Calculated properties

Q: What does r2SCAN+SOC give for Sc₄Ag₂ZnAl (space group R3̄m)?
A: The electronic density of states near the Fermi level (within about 0.2 eV) is 0.726 states/eV per atom.

Task: estimate the LDA result for Ga₃InAs₄ (space group P3m1).
Answer: volume per atom 24 Å^3/atom

Task: estimate the HSE06 result for GdSc₂ZnN (space group P4/mmm) (P = 5 GPa).
Answer: volume per atom 18 Å^3/atom

Q: What does WC give for ScCr₄C₄ (space group I4/m) (P = 6 GPa)?
A: The electronic density of states near the Fermi level (within about 0.2 eV) is 0.767 states/eV per atom.

Task: estimate the MACE-MPA-0 (machine-learned potential) result for CaInSn₄ (space group Immm) (remark: doubtful: it relaxed to a cell whose proportions differ from the given one's by over 8%).
Answer: G_Hill 9.31 GPa, Hill-averaged Young's modulus 25.74 GPa, Poisson's ratio νH in the Hill approximation 0.382, longitudinal wave speed cL in a polycrystal 2.815 km/s, aggregate shear-wave velocity VS 1.229 km/s and Debye temperature from elastic wave velocities 135.6 K

As measured, MgTiO3 (R-3) has a density of 4 g/cm³.
Task: estimate the r²SCAN result for orthorhombic perovskite MgTiO₃.
Answer: calculated density 4.057 g/cc, ⟨dNN⟩ 1.971 Å, unit-cell parameter a 5.271 Å, unit-cell edge length b 7.407 Å, unit cell dimension c 5.040 Å and average nearest-neighbor distance at the 8-coordinate Mg site 2.309 Å

Q: What does r²SCAN give for NbPt₃ (space group I4/mmm) (under biaxial strain of -1.2% in the (001) plane)?
A: The lattice strain perpendicular to the (001) planes is 1.427 %.

Q: What does HSE06 give for Ta₆CrOsRu₄ (space group Immm)?
A: The electronic density of states near the Fermi level (within about 0.4 eV) is 0.631 states/eV per atom.

Task: estimate the DD-r2SCANH result for Tl₂H₄AsPO₈ (space group C2).
Answer: calculated energy gap 7.0 eV

Q: What does MS1 give for SrIn (space group P6₃/mmc)?
A: The heat of formation is -0.4 eV per atom.

Task: estimate the PBEsol result for Sc₄AsTeSeS (space group P2/m).
Answer: electronic density of states near the Fermi level (within about 0.4 eV) 0.460 states/eV per atom

Task: estimate the rev-vdW-DF2 result for RhNi₃Cu₃Al (space group R3m).
Answer: electronic density of states near the Fermi level (within about 0.2 eV) 0.795 states/eV per atom

Task: estimate the PBEsol+DMFT result for Zr₂Mo₂CrC₅ (space group R3m).
Answer: largest lasting magnetic moment of any d shell in the paramagnetic regime 1.529 Bohr magnetons and largest instantaneous d-shell moment m_inst 2.350 Bohr magnetons

Q: What does PBEsol give for MgLa₂CoC (space group P4/mmm) (P = 6 GPa)?
A: The electronic density of states near the Fermi level (within about 0.2 eV) is 0.699 states/eV per atom.

Task: estimate the B3PW91 result for Si₂GeSn (space group Pmm2) ((001)-plane biaxial strain: +4.5%, cell clamped out of plane) (remark: doubtful).
Answer: calculated energy gap 0.9 eV

Task: estimate the PBEsol result for CdIn₄P₄Se (space group R3m).
Answer: calculated energy gap 0.4 eV

Q: What does r2SCAN+rVV10 give for ZrTiSe2Te2 (space group P3m1) (at 4.5 GPa)?
A: The electronic density of states near the Fermi level (within about 0.2 eV) is 0.308 states/eV per atom.

Q: What does r2SCAN+rVV10 give for Cr2Se2ClI (space group Pmm2) (+2% biaxial strain in the (001) plane)?
A: The maximum local spin moment is 3.179 Bohr magnetons, the strain energy is 7.220 meV per atom and the average in-plane stress (tensile positive) is 2.349 GPa.

Task: estimate the PBEsol result for In₃GaAs₂Sb₂ (space group Pmm2).
Answer: G_Hill 24.64 GPa, Hill-averaged Young's modulus 63.59 GPa, Poisson's ratio νH in the Hill approximation 0.290, hardness (Vickers, empirical estimate) 3.721 GPa, longitudinal wave speed cL in a polycrystal 3.855 km/s and aggregate shear-wave velocity VS 2.095 km/s

Q: What does PBEsol give for Co₄Cu₃ (space group I4/mmm) (-3% axial strain along [100] at fixed cross-section)?
A: The ⟨dNN⟩ is 2.389 Å, the shortest Cu–neighbor distance in the first coordination shell is 2.428 Å and the longest Cu bond length in the first coordination shell is 2.503 Å.

Q: What does PBEsol give for HgMoIr₂ (space group P4/mmm)?
A: The Debye temperature from elastic wave velocities is 313.9 K.

Q: What does PET-OMat-S (machine-learned potential) give for AuHg2AlSe4 (space group I-42m) (remark: without LO-TO splitting)?
A: The top zone-centre optical mode is 318 1/cm.

Q: What does LDA give for Sr2Pd2Al (space group Fdd2) (+1% biaxial strain in the (001) plane)?
A: The electronic density of states near the Fermi level (within about 0.2 eV) is 0.550 states/eV per atom.

Q: What does r2SCAN+D3(BJ) give for HfTa₂Pt₂S₁₀ (space group C2/m) (P = 4.5 GPa)?
A: The electronic density of states near the Fermi level (within about 0.4 eV) is 0.282 states/eV per atom.

Task: estimate the LDA result for CdGePSb (space group Pc) (P1 order with 50% unlike pairs) (remark: doubtful: it includes the strain energy of another functional's geometry).
Answer: energy difference ΔE with respect to the I212121 ordered configuration 13.88 meV per atom

Task: estimate the HSE06 result for CaAs₂O₄ (space group I4/mmm).
Answer: conduction-band effective mass 0.28 m_0

Q: What does r2SCAN+rVV10 give for SnWSe₄ (space group P2/m)?
A: The heat of formation is -0.3 eV per atom.

Task: estimate the PBEsol+DMFT result for Ti₄CoCu₈Al₃ (space group P4/mmm) (P = 8 GPa).
Answer: largest lasting magnetic moment of any d shell in the paramagnetic regime 0.738 Bohr magnetons, largest instantaneous d-shell moment m_inst 1.692 Bohr magnetons and m*/m_band 1.536

Task: estimate the mBJ result for gamma-Ge₃N₄ ((110)-plane biaxial strain: -2.4%, cell clamped out of plane).
Answer: conduction-band effective mass 0.38 m_0

Q: What does HISS+SOC give for YPt₂Ge₂ (space group P4/nmm) (P = 3 GPa)?
A: The electronic density of states near the Fermi level (within about 0.2 eV) is 0.384 states/eV per atom.

Q: What does PET-MAD-S 1.6 (machine-learned potential) give for CuInBr₄ (space group I4̄)?
A: The heat of formation is -0.9 eV per atom.

As measured, unstrained AlN (P63mc) has a band gap of 6.28 eV.
Task: estimate the LDA result for wurtzite AlN (space group P63mc) (+3.38% shear strain between [11-20] and [1-100]).
Answer: calculated energy gap 4.3 eV